neptunocene (C16H16Np)
functional: r2SCAN+rVV10
saturation magnetic polarisation J_s: 0.11 T